Simulation summary

0.8 O per nm² adsorbed on fully H-capped Ge(111) (one H on every topmost Ge), reaction H2O(g) → O(surface) + H2(g), 1.25 nm² cell by rev-vdW-DF2//r2SCAN+rVV10 (remark: r2SCAN+rVV10 missed its lab check on metals) => mean energy of reaction for building up this coverage from zero -0.06 eV
α-quartz SiO2(10-10) with 7.6 vicinal silanols per nm², after adsorbing 3.1 HF per nm², reaction HF(g) → HF(surface, split or whole), 1.31 nm² cell by r2SCAN+rVV10 (remark: not checked against measurements) => mean energy of reaction for building up this coverage from zero -0.86 eV, mean ΔE<sub>rxn</sub> from 1.5 nm⁻² up to this coverage -0.87 eV